{"compound": "AuNb4SiC2", "space_group": "P-6m2, hexagonal", "method": "DFT-PBEsol", "bulk modulus [GPa]": 216}
{"compound": "Cu4Pt3", "space_group": "R3m, rhombohedral", "method": "PET-OMat-S (machine-learned potential)", "bulk modulus [GPa]": 182}
{"compound": "HfNbIn", "space_group": "I4mm", "system": "(110) surface, 7.5 Å film", "method": "DFT (r2SCAN)", "work function [eV]": 4.43}
{"compound": "Sr3RhIn3Sn2", "space_group": "P-62m", "system": "(10-10) surface, 13.3 Å film", "method": "DFT (r2SCAN)", "mean distance to the nearest neighbour [Å]": 3.008, "distance between the film's outermost nuclei [Å]": 12.03, "shortest distance between two atoms [Å]": 2.934}